Computed values

## trigonal Cl$_{6}$IrMgRb in P312, #149
SCAN+rVV10 results
formation energy: -1.56 eV per atom

## triclinic Ag$_{2}$BeS$_{4}$Si in P1, #1
HSE06 results
formation energy: -0.61 eV per atom

## rhombohedral CuInSe$_{2}$ in R$\bar{3}$m, #166
r2SCAN results
formation energy: -0.38 eV per atom
observed: CuInSe2 (I-42d): formation enthalpy = -200 kJ/mol

## orthorhombic CaS$_{3}$SrZn in Cmcm, #63
PET-MAD-S 1.6 (machine-learned potential) results
formation energy: -1.94 eV per atom

## tetragonal HfIn$_{5}$Rh in P4/mmm, #123
MS1 results
remark: doubtful: it includes the strain energy of another functional's geometry
formation energy: -0.28 eV per atom

## monoclinic TeTi$_{2}$ in C2/m, #12
PET-OMat-S (machine-learned potential) results
formation energy: -0.50 eV per atom

## tetragonal Cu$_{8}$W in I4/mmm, #139
r2SCAN+rVV10 results
formation energy: 0.21 eV per atom

## orthorhombic ClCuO in Pna2$_{1}$, #33
LDA results
formation energy: -0.61 eV per atom

## alpha-B$_{2}$O$_{3}$
LDA results
formation energy: -2.69 eV per atom
observed: formation enthalpy = -1272.8 kJ/mol, or -2.6383 eV/atom (hexagonal, 298 K)

## monoclinic AgCuSe$_{4}$Y$_{2}$ in Pm, #6
MACE-MPA-0 (machine-learned potential) results
formation energy: -1.22 eV per atom

## tetragonal BaPbTe$_{2}$ in P4/mmm, #123
HSE06 results
formation energy: -1.21 eV per atom

## WHf2S4Se2 in P3m1
r2SCAN+D3(BJ) results
formation energy: -1.27 eV per atom

## monoclinic C$_{5}$H$_{3}$Cl$_{2}$HgI$_{2}$P in C2/c, #15
LDA results
formation energy: -0.14 eV per atom

## hexagonal AgBa$_{2}$LiP$_{2}$ in P$\bar{6}$m2, #187
SevenNet-0 (machine-learned potential) results
formation energy: -0.87 eV per atom

## rhombohedral Al$_{4}$InN$_{8}$Sb$_{3}$ in R3m, #160
PET-OMat-S (machine-learned potential) results
formation energy: -0.32 eV per atom

## monoclinic ordered In$_{0.5}$Ga$_{1.5}$O$_{3}$ in Cm, #8
LDA results
remark: doubtful: it includes the strain energy of another functional's geometry
formation energy: -2.02 eV per atom

## tetragonal KLaTe$_{4}$ in P4/nbm, #125
PET-OMat-S (machine-learned potential) results
formation energy: -1.02 eV per atom

## Zr4PdSi4 in C2/m
OFR2 results
remark: doubtful: it includes the strain energy of another functional's geometry
formation energy: -0.95 eV per atom

## tetragonal Al$_{7}$Ir$_{2}$Ni$_{3}$Pt$_{2}$ in P4/mmm, #123
LDA results
remark: doubtful: it includes the strain energy of another functional's geometry
formation energy: -0.85 eV per atom

## hexagonal Ba$_{2}$NiPdSb$_{2}$ in P$\bar{6}$m2, #187
rev-vdW-DF2 results
remark: doubtful: it includes the strain energy of another functional's geometry
formation energy: -0.77 eV per atom

## orthorhombic CuNiRhRu in Cmm2, #35
RPA@r2SCAN results
remark: doubtful: it includes the strain energy of another functional's geometry
formation energy: 0.27 eV per atom

## tetragonal Al$_{2}$GaMn in I4/mmm, #139
r2SCAN results
remark: doubtful: it includes the strain energy of another functional's geometry
formation energy: -0.16 eV per atom

## rhombohedral ordered Rb$_{0.8}$Cs$_{0.2}$H in R$\bar{3}$m, #166
SevenNet-0 (machine-learned potential) results
formation energy: -0.19 eV per atom

## monoclinic SSeSn$_{10}$Te$_{8}$ in C2/m, #12
SOGGA11 results
remark: doubtful: it includes the strain energy of another functional's geometry
formation energy: -0.38 eV per atom